Within DD-PBE0, oxygen vacancy (V_O) in low-density amorphous InGaZnO4 (ρ = 4.75 g/cm³) (168-atom sample no. 3, Fermi level at the conduction band minimum, against ½O2) (remark: a learned potential made the glass; not checked against measurements) is found to have a formation energy at the most stable site (charge +2) of 4.01 eV and a formation energy at the most stable site (charge 0) of 2.48 eV.
a 2-atom W cluster on α-cristobalite SiO2(101) with 4.9 Si-CH3 per nm² (lowest form found, unreacted with the surface) was studied in rev-vdW-DF2 (remark: the same calculation in r2SCAN+rVV10 missed its lab check), where its energy per atom relative to the bulk metal equals 5.82 eV and its binding energy per atom against free atoms (positive if bound) equals 2.91 eV.
Within PBEsol on r2SCAN geometries, the model's 35 N atoms bonded to six Ta in the electrode in a stack of TaN(001)/monoclinic HfO2(001)/TaN(001) (remark: atoms' shifts narrowly missed their lab check; one small model of the interface; the stack has a lower, rebuilt form) is found to have a mean initial-state N 1s binding-energy shift (relative to the mean line inside the electrode) of 0.19 eV, a lowest initial-state N 1s binding-energy shift (relative to the mean line inside the electrode) of -0.32 eV and a highest initial-state N 1s binding-energy shift (relative to the mean line inside the electrode) of 0.55 eV.
Within r2SCAN+rVV10//rev-vdW-DF2, the reaction Mo(NH)Br3* → Mo(NH)Br2* + Br* on Mo/N-terminated β-Mo2N(001) (remark: this method puts whole depositions too far uphill; the program warned about an electronic state) is found to have a reaction energy (each species adsorbed separately) of -0.14 eV.